crystal, symmetry, functional, remark, me* [mₑ]
Mg2Cd2Sn2Se5S, Cm, mBEEF, doubtful, 0.25
LiBeBi, P63mc, HLE16, -, 0.32
BaCdO2, P3121, WC, -, 0.39
Sr2La2NaLiS2Se4, Amm2, PBEsol, -, 0.55
RbKH2Cl4, I422, r2SCAN-L, -, 0.44
Mg3ZnS2SeTe, Pm, vdW-DF3-opt1, -, 0.20
Ga3B2NP4, R3m, HSE06, -, 0.23
K2CaMgAs2, P-4m2, N12, -, 0.16
Al2TeS2, Cc, r2SCAN+D3(BJ), -, 0.43
Cs2AgRhCl6, Fm-3m, r2SCAN, -, 0.46
MgTlO6I, P312, PBEsol, -, 0.19
BaB2ZrS3O3, P1, r2SCAN+rVV10, -, 2.23
CuAgB2O4, C2, r2SCAN+D3(BJ), -, 0.86
SrLiAuGeS2Se2, P1, r2SCAN, -, 0.43
copper(I) nitrate, R-3c, PBEsol, -, 1.42
Sr3Sc2O5Te, P4/mmm, PBEsol, -, 0.46